hybrid DFT (HSE06) run on HfTiAu2 [P4mm] finished: electronic density of states near the Fermi level (within about 0.2 eV) = 0.405 states/eV per atom, Fermi velocity averaged over the Fermi surface = 5.467 10⁵ m/s
optB86b-vdW run on tetragonal Ag1 Cu3 [I4/mmm], same cell size and shape as Pd3Ag finished: electronic density of states near the Fermi level (within about 0.2 eV) = 0.316 states/eV per atom, Fermi velocity averaged over the Fermi surface = 10.70 10⁵ m/s
DFT (PBEsol) run on hexagonal B4 Ca1 Y1 [P6/mmm] finished: electronic density of states near the Fermi level (within about 0.2 eV) = 0.268 states/eV per atom, GH = 130.0 GPa, VRH Young's modulus = 300.7 GPa, elastic constant C11 = 336.5 GPa, elastic constant C12 = 47.16 GPa, elastic constant C13 = 60.45 GPa
rev-vdW-DF2 run on trigonal C4 Hf1 Mo1 Si2 [P3m1] (remark: doubtful: the average over energy may be far from the value at the Fermi level itself, and can even change the other way) finished: electronic density of states near the Fermi level (within about 0.2 eV) = 0.366 states/eV per atom